{"formula": "SrMgZn", "sg": "P4/nmm", "xc": "HSE", "D(E) averaged from about 0.2 eV below to about 0.2 eV above E_F [states/eV per atom]": 0.571}
{"formula": "NbPtCu3Ni", "sg": "R3m", "xc": "DFT-LDA", "calculated VBM–CBM gap [eV]": 0.0}
{"formula": "tetragonal In2ScYN4", "sg": "I-4m2", "case": "(100) face, 7.1 Å film", "xc": "vdW-DF3-opt1", "remark": "doubtful: it includes the strain energy of another functional's geometry", "γ_surf [J/m2]": 1.1}
{"formula": "tetragonal Sc5SiS4", "sg": "I4/m", "case": "(110) face, 5.8 Å film", "xc": "GGA-PBEsol", "E_vac − E_F [eV]": 2.9}
{"formula": "tetragonal AlNiRuNb", "sg": "I-4m2", "xc": "r²SCAN", "D(E) averaged from about 0.4 eV below to about 0.4 eV above E_F [states/eV per atom]": 0.628}
{"formula": "Heusler MnFe2Al", "sg": "Fm-3m", "case": "(110) surface, 7.9 Å film", "xc": "GGA-PBEsol", "remark": "not the ground state", "γ_surf [J/m2]": 3.0}
{"formula": "La2Pt4Ga3Al", "sg": "P-4m2", "case": "neutral Pt-on-La antisite, 30-atom cell", "xc": "r2SCAN+rVV10", "D(E) averaged from about 0.4 eV below to about 0.4 eV above E_F [states/eV per atom]": 0.560}
{"formula": "orthorhombic Nb2Ta", "sg": "Cmmm", "case": "neutral Ta-on-Nb antisite (next to 8 Nb), 24-atom cell", "xc": "r2SCAN+SOC", "D(E) averaged from about 0.4 eV below to about 0.4 eV above E_F [states/eV per atom]": 1.343}
{"formula": "Fe5NiB6", "sg": "Amm2", "case": "neutral Fe vacancy (site 1 of 3), 36-atom cell", "xc": "GGA-PBEsol", "D(E) averaged from about 0.4 eV below to about 0.4 eV above E_F [states/eV per atom]": 0.653, "near-E_F spin polarization [%]": -32.71, "total magnetic moment per cell [Bohr magnetons]": 10.84, "largest local magnetic moment (spin contribution) [Bohr magnetons]": 1.129}
{"formula": "monoclinic Hf2SeTe3", "sg": "Pm", "xc": "r2SCAN+D3(BJ)", "mean interlayer d-spacing [Å]": 6.690}
{"formula": "hexagonal HgCd2S3", "sg": "P6_3mc", "case": "neutral Cd vacancy defect (site 2 of 2), 36-atom cell", "xc": "PBEsol0", "remark": "doubtful: a hybrid seldom loses a moment, so this one has probably kept a false state from its start", "calculated largest energy gap near the Fermi level [eV]": 1.093, "calculated E_gap (HOMO-LUMO) [eV]": 0.000, "total magnetic moment per cell [Bohr magnetons]": 0.000, "largest local magnetic moment (spin contribution) [Bohr magnetons]": 0.097}
{"formula": "monoclinic V2Ti2C3", "sg": "C2/m", "case": "(010) face, 4.5 Å film", "xc": "PET-OMat-S (machine-learned potential)", "γ_surf [J/m2]": 3.1}
{"formula": "triclinic AlIn5As2Sb4", "sg": "P1", "xc": "HSE", "calculated E_gap (HOMO-LUMO) [eV]": 0.180}
{"formula": "monoclinic Ti8C3N2", "sg": "C2/m", "case": "(110) face, 10.2 Å film", "xc": "PET-MAD-S 1.6 (machine-learned potential)", "γ_surf [J/m2]": 2.5}
{"formula": "tetragonal Cu2AuMg", "sg": "P4/mmm", "case": "neutral Au vacancy defect, 32-atom cell, from the pure elements", "xc": "r2SCAN+SOC", "formation energy E_f [eV]": 1.6}
{"formula": "Sb5Se8", "sg": "F-43m", "case": "S substituting for Se (3-fold site), 1 in 32", "xc": "r²SCAN", "average nearest-neighbor distance at the 3-coordinate dopant site [Å]": 2.623}
{"formula": "orthorhombic Ni4Pt3", "sg": "Immm", "case": "(010) face, 8.9 Å film", "xc": "BEEF-vdW", "net magnetization [Bohr magnetons per atom]": 0.6}
{"formula": "trigonal Mo6Ta2Ti", "sg": "P-31m", "xc": "DFT-LDA", "remark": "doubtful: it includes the strain energy of another functional's geometry", "ΔE_f [eV/atom]": -0.1}
{"formula": "cubic TiZrSrBaO6", "sg": "F-43m", "xc": "GGA-PBEsol", "Debye temperature (elastic) [K]": 585.5}
{"formula": "tetragonal Ga2CuSc", "sg": "P4/mmm", "case": "Nb dopant on a Sc site, 1 in 8", "xc": "r2SCAN+SOC", "energy of substitution [eV]": 0.4}
{"formula": "monoclinic Mo2STeSe2", "sg": "Pm", "xc": "revTPSS", "D(E) averaged from about 0.4 eV below to about 0.4 eV above E_F [states/eV per atom]": 0.326}
{"formula": "tetragonal Cu2MgF8", "sg": "I422", "case": "Au dopant on a Cu site, 1 in 8", "xc": "mBEEF", "calculated largest energy gap near the Fermi level [eV]": 1.035, "calculated E_gap (HOMO-LUMO) [eV]": 1.035}
{"formula": "rhombohedral MoTi4C4N", "sg": "R-3m", "case": "Ru dopant on a Mo site, 1 in 4", "xc": "r²SCAN", "energy of substitution [eV]": 1.6}
{"formula": "MgAl2O4", "sg": "Cmcm", "case": "As substituting for O (next to 4 Al), 1 in 40", "xc": "GGA-PBEsol", "energy of substitution [eV]": 10.5}